According to PBEsol, the point defect F_i in rhombohedral ordered Hf0.5Zr0.5N (R-3m) has an interstitial fluorine binding energy of -0.20 eV, an effective volume of one added fluorine atom of 11.2 Å^3 and a ΔM_tot of the cell on adding one F atom of 0.00 Bohr magnetons.
According to r2SCAN, cubic ordered Ca6Zr0.25Ti0.75O8(100) surface (Pm-3m) has a surface energy γ of 0.75 J m⁻².
According to r2SCAN, MgCrO4 (C2/m) has a B0 of 95 GPa.
According to r2SCAN, tetragonal LaPd2GaSi (P4/nmm) has a heat of formation of -0.93 eV/atom.
At the r²SCAN+rVV10 level, monoclinic Ge3TeS2 (C2/m) shows a heat of formation of -0.19 eV/atom.
According to r2SCAN, rhombohedral PrYMg6 (R-3m) (remark: 4f moments left out) has a net spin moment of 0.00 μ_B/atom.
At the r2SCAN level, BaAu2F8 (I-4) shows a heat of formation of -2.10 eV/atom.
At the r2SCAN level, orthorhombic Sr6Ga3O (Cmc21) shows a largest local moment of 0.39 Bohr magnetons, a saturation magnetic polarisation Js of 0.00 T, an absolute value of the spin polarization at EF of 0.00 % and an energy of the lowest non-ferromagnetic order relative to the ferromagnetic state of -22 meV per magnetic atom.
According to QSGW, cubic ZnPo (F-43m) has a QSGW direct band gap of 0.79 eV.
According to r²SCAN+rVV10, cubic double perovskite Ba2MgWO6(210) surface has a surface energy γ of 1.47 J m⁻².
At the r²SCAN+rVV10 level, Ge2As2Se5 (P-3m1) shows a heat of formation of -0.13 eV/atom.
At the G0W0 with spin-orbit coupling level, tetragonal ordered CdTe0.2S0.8 (I-4m2) shows a calculated band gap Eg of 1.53 eV. Experiment gives CdTe0.2S0.8 (alloy) an optical gap of 2.0 eV (film, direct allowed transition, Tauc plot).